DFT results

| crystal | functional | remark | result |
|---|---|---|---|
| orthorhombic SrZrO3(010)/Ir(100) interface | r²SCAN+rVV10 | an idealized interface; this method failed its lab check | inverse interface capacitance with frozen ions -1.7 m²/F; added equivalent oxide thickness with frozen ions -0.6 Å |
| Ni(111)–δ-MoN-structured MoN(10−11) interface | r²SCAN+rVV10 | - | work of separation 3.51 J/m²; work of adhesion (at most twice the metal's surface energy) 3.51 J/m²; contact angle 65 degrees; spacing 1.70 Å |